- a-Si3N4 surface bearing 4.3 NH2 groups and 4.3 NH groups per nm², reaction [C6H5S]* + HfCl4 → Cl* + [C6H5S]HfCl3 at a full inhibitor layer of benzenethiol (bound by PhSH + NH2* → C6H5S* + NH3; 3.4 per nm²), 1.16 nm² cell: r2SCAN+rVV10 (remark: not checked against measurements; its edge-sharing tetrahedra may be unusually reactive; one patch of a glass that a learned potential made; the slab has a lower form) saddle-point energy relative to the isolated reactants 1.63 eV, reaction barrier from the adsorbed state 2.09 eV, ΔE, separated reactants → adsorbed products 0.15 eV, E(separated products) − E(separated reactants) 0.56 eV
- clean copper (111) surface, reaction SiH3(NiPr2) → C6H16NSi* + H* (by C-H scission; SiH3(NiPr2) = (diisopropylamino)silane) at a full inhibitor layer of butanethiol (bound by BuSH → C4H9S* + ½ H2; 6.1 per nm²), 1.48 nm² cell: rev-vdW-DF2//r2SCAN+rVV10 (remark: not checked against measurements; a surface atom is drawn up, over an unknown barrier; from a constrained structure, not a true saddle) saddle-point energy relative to the isolated reactants 4.63 eV, reaction barrier from the adsorbed state 4.98 eV, change in transition-state energy due to the inhibitor (inhibited − uninhibited, most favorable site on each) 4.29 eV
- amorphous HfO2 with 6.7 OH per nm², reaction [C4H9S]* + Ru(tmm)(CO)3 → [C4H9S]Ru(tmm)(CO)2* + CO (Ru(tmm)(CO)3 = tricarbonyl(trimethylenemethane)ruthenium) at a full inhibitor layer of butanethiol (bound by BuSH + OH* → C4H9S* + H2O; 3.3 per nm²), 1.19 nm² cell: rev-vdW-DF2//r2SCAN+rVV10 (remark: not checked against measurements; an unconfirmed saddle; one patch of a glass that a learned potential made) saddle-point energy relative to the isolated reactants 1.12 eV, reaction barrier from the adsorbed state 1.67 eV
- clean tungsten (110) surface, reaction AlMe2(OiPr) → AlMe(OiPr)* + Me* (AlMe2(OiPr) = isopropoxodimethylaluminium) at a full inhibitor layer of acetic acid (bound by AcOH → C2H3O2* + ½ H2; 7.4 per nm²), 1.48 nm² cell: optB88-vdW//r2SCAN+rVV10 (remark: not checked against measurements; from a constrained structure, not a true saddle; the inhibitors move aside, over an unknown barrier) saddle-point energy relative to the isolated reactants 5.68 eV, reaction barrier from the adsorbed state 7.17 eV, change in transition-state energy due to the inhibitor (inhibited − uninhibited, most favorable site on each) 8.21 eV
- clean ruthenium (0001) surface, reaction Hf(NMe2)4 → Hf(NMe2)3* + NMe2* (Hf(NMe2)4 = tetrakis(dimethylamido)hafnium) at a full inhibitor layer of butanal (bound by butanal → C4H7O* + ½ H2; 3.8 per nm²), 1.57 nm² cell: optB88-vdW//r2SCAN+rVV10 (remark: not checked against measurements; the inhibitors move aside, over an unknown barrier) saddle-point energy relative to the isolated reactants 1.56 eV, reaction barrier from the adsorbed state 2.50 eV, change in transition-state energy due to the inhibitor (inhibited − uninhibited, most favorable site on each) 4.12 eV, ΔE, separated reactants → adsorbed products 0.97 eV
- borophosphosilicate glass with three B and two P to 14 Si (modelled as Si28B6P4O75), reaction P=O + HF → P(F)-OH of one molecule with one P=O bond, at one 1.45 Å bond picked for a low transition state, with the attacked P bonded to 4 O, and the double bond's O to 1 P: rev-vdW-DF2 on r2SCAN+rVV10 geometries (remark: barely checked against measurements; the glass is a bond-switching model; other bonds change too; probably about 0.2 eV too low, to judge by coupled cluster on molecules; the highest of 2 saddles; a higher saddle may lie on the way) TS energy (relative to the isolated molecule and bare glass) 0.12 eV, ETS − E(lowest state of the molecule beside the bond) 0.66 eV
- a-SiO2 (4.1 OH/nm²), reaction O-[C3H9Si]* + Ru(EtCp)(dmpd) → O-Ru(EtCp)* + [C3H9Si]dmpd (Ru(EtCp)(dmpd) = (2,4-dimethylpentadienyl)(ethylcyclopentadienyl)ruthenium) at a full inhibitor layer of (dimethylamino)trimethylsilane (bound by SiMe3(NMe2) + H* → SiC3H9* + C2H7N; 2.8 per nm²), less one molecule per cell,, 1.45 nm² cell: HSE06-D3(BJ)//r2SCAN+rVV10 (remark: not checked against measurements; a higher saddle may lie on the way; from a constrained structure, not a true saddle; one patch of a glass that a learned potential made; the slab has a lower form) saddle-point energy relative to the isolated reactants 2.15 eV, reaction barrier from the adsorbed state 3.02 eV
- a-Al2O3 (7.2 OH/nm²), reaction [C2H3O2]* + MoO2Br2 → Br* + [C2H3O2]MoO2Br* at a full inhibitor layer of acetic acid (bound by AcOH + OH* → C2H3O2* + H2O; 5.4 per nm²), 1.11 nm² cell: HSE06-D3(BJ)//r2SCAN+rVV10 (remark: not checked against measurements; from a constrained structure, not a true saddle; one patch of a glass that a learned potential made; the reference layer relaxed to a lower form; the slab has a lower form) saddle-point energy relative to the isolated reactants 0.41 eV, reaction barrier from the adsorbed state 1.41 eV
- amorphous SiO2 containing one OH for every six silicon atoms (simulated as Si36O75H6), reaction Si-O + HF → Si-F + H-O of one molecule with one Si-O bond, at one 1.61 Å bond picked for a low transition state, with the attacked Si bonded to 4 O, and the leaving O to 2 Si at an angle of 130° to the bond: rev-vdW-DF2 on r2SCAN+rVV10 geometries (remark: barely checked against measurements; the glass is a bond-switching model; probably about 0.2 eV too low, to judge by coupled cluster on molecules; the attacked bond doesn't fully break) TS energy (relative to the isolated molecule and bare glass) 0.46 eV, ETS − E(lowest state of the molecule beside the bond) 0.89 eV
- hydrogenated amorphous silicon carbide (SiC:H) with 42% H (modelled as Si40C44H60), reaction Si-H + HF → Si-F + H2 of one molecule with one Si-H bond, at one 1.49 Å bond picked as typical, with the attacked Si bonded to 2 H and 2 C, and the leaving H to 1 Si: PBE0-D3(BJ) on r2SCAN+rVV10 geometries (remark: barely checked against measurements; the glass is a bond-switching model; probably about 0.2 eV too low, to judge by coupled cluster on molecules) TS energy (relative to the isolated molecule and bare glass) 1.44 eV, ETS − E(lowest state of the molecule beside the bond) 1.76 eV
- clean TiN(100) surface, reaction RuO4 → RuO3* + O* at a full inhibitor layer of N,N-dimethylaniline (bound by PhNMe2 → C8H10N* + ½ H2; 2.2 per nm²), 1.78 nm² cell: r2SCAN+rVV10 (remark: not checked against measurements; an unconfirmed saddle; its electronic state is in doubt) saddle-point energy relative to the isolated reactants -5.62 eV, change in transition-state energy due to the inhibitor (inhibited − uninhibited, most favorable site on each) 1.36 eV
- bare C54-TiSi2(001), reaction [CH3O]* + Hf(NMe2)4 → NMe2* + [CH3O]Hf(NMe2)3 (Hf(NMe2)4 = tetrakis(dimethylamido)hafnium) at a full inhibitor layer of trimethoxy(propyl)silane (bound by Si(nPr)(OMe)3 → SiC5H13O2* + CH3O*; 1.3 per nm²), 1.57 nm² cell: r2SCAN+rVV10 (remark: not checked against measurements; a higher saddle may lie on the way; an unconfirmed saddle; the slab has a lower form) saddle-point energy relative to the isolated reactants 0.32 eV, reaction barrier from the adsorbed state 1.11 eV
- wurtzite-type CoO(0001) surface with a bridging OH coverage of 5.7 nm⁻² (model of the native oxide of Co), reaction HfCl4 → HfCl3* + Cl*, 1.40 nm² cell: optB88-vdW//r2SCAN+rVV10 (remark: r2SCAN+rVV10 missed its lab check on barriers; this method nearly closes the oxide's gap) saddle-point energy relative to the isolated reactants -2.56 eV
- clean molybdenum (110) surface, reaction MoCl5 → MoCl4* + Cl* at a full inhibitor layer of 3-hexyne (bound by hexyne → C6H9* + ½ H2; 3.3 per nm²), 1.54 nm² cell: rev-vdW-DF2//r2SCAN+rVV10 (remark: not checked against measurements; the top may be a constrained point on the way into the layer) saddle-point energy relative to the isolated reactants -0.73 eV
- organosilicate glass (SiCOH) with two methyl groups to three Si (modelled as Si27C18O45H54), reaction Si-CH3 + CH3OH → Si-OCH3 + CH4 of one molecule with one Si-CH3 bond, lowest found in a search over such bonds: r2SCAN+rVV10 (remark: barely checked against measurements; the glass is a bond-switching model; probably about 0.2 eV too low, to judge by coupled cluster on molecules) TS energy (relative to the isolated molecule and bare glass) 1.39 eV
- carbon-doped oxide (SiCOH) with one CH3 for every three Si (amorphous Si30C10O55H30 model), reaction Si-CH3 + H2O → Si-OH + CH4 of one molecule with one Si-CH3 bond, at one 1.83 Å bond picked for a low transition state, with the attacked Si bonded to 3 O and 1 C, and the leaving C to 3 H and 1 Si at angles of 110°, 111° and 112° to the bond: rev-vdW-DF2 on r2SCAN+rVV10 geometries (remark: barely checked against measurements; the glass is a bond-switching model; probably about 0.2 eV too low, to judge by coupled cluster on molecules) TS energy (relative to the isolated molecule and bare glass) 1.43 eV, ETS − E(lowest state of the molecule beside the bond) 1.32 eV
- hydroxylated monoclinic ZrO2(-111), with 4.5 bridging OH per nm², reaction MoCl5 → MoCl4* + Cl* at a full inhibitor layer of acetylacetone (enol) (bound by Hacac + OH* → C5H7O2* + H2O; 3.0 per nm²), less one molecule per cell,, 1.33 nm² cell: r2SCAN+rVV10 (remark: not checked against measurements; an unconfirmed saddle; the reference layer relaxed to a lower form) saddle-point energy relative to the isolated reactants -1.65 eV, change in transition-state energy due to the inhibitor (inhibited − uninhibited, most favorable site on each) 1.28 eV